Calculated properties

Q: What does GGA-PBEsol give for the (10-10) face of hexagonal HfIrIn (space group P-62m, hexagonal) (15.5 Å film)?
A: The surface energy is 2.0 J/m2.

Q: What does DFT-LDA give for the (110) face of tetragonal HfZr2Ag (space group P4/mmm, tetragonal) (8.9 Å film)?
A: The calculated band gap is 0.0 eV.

Q: What does HSE give for trigonal Ta2W2Mo3P7 (space group P3m1, trigonal)?
A: The density of states within about 0.4 eV of the Fermi level is 0.270 states/eV per atom.

Q: What does PBEsol+DMFT give for orthorhombic RhCo3Ir5 (space group Imm2, orthorhombic)?
A: The largest lasting moment of a d shell in the paramagnet is 0.396 μB, the largest instantaneous moment of a d shell is 1.558 μB and the mass enhancement of the quasiparticles is 1.350.